Within HSE06, F 1s in Ba₅Ge₃F [#140] is found to have a BE relative to EF of 683.86 eV. Zr 3d in intermetallic Zr₆FeAl₂ [#189] (reference: zirconium, in space group 194) was studied in r²SCAN, where its BE relative to EF equals 178.55 eV, its BE shift equals -0.25 eV, its initial-state contribution to the core-level shift equals -0.29 eV and its final-state contribution to the CLS equals 0.04 eV. Within r²SCAN, Rh 3d in intermetallic MnRh₄Zn₅ [#12] (reference: rhodium, in space group 225) is found to have a BE relative to EF of 306.56 eV, a BE shift of -0.64 eV, an initial-state contribution to the core-level shift of -0.94 eV and a final-state contribution to the CLS of 0.30 eV. Within r²SCAN, Mn 2p in cobalt manganese germanide Co₂MnGe [#225] (reference: ferromagnetic MnP, in space group 62) is found to have a BE relative to EF of 638.36 eV, a BE shift of -0.34 eV, an initial-state contribution to the core-level shift of -0.94 eV and a final-state contribution to the CLS of 0.60 eV. Within HSE06, Y 3d5/2 in intermetallic YAu₂ [#139] is found to have a BE relative to EF of 155.38 eV. Within HSE06, the As 3d5/2 core level of PdAsS [P213] is found to have a BE relative to EF of 41.15 eV. Al 2p3/2 in D022 TiAl₃ was studied in HSE06, where its BE relative to EF equals 72.17 eV. Na 1s in intermetallic Na₆LiCd [#12] (reference: sodium, in space group 229) was studied in r²SCAN, where its BE relative to EF equals 1071.52 eV, its BE shift equals -0.28 eV, its initial-state contribution to the core-level shift equals -0.23 eV and its final-state contribution to the CLS equals -0.05 eV.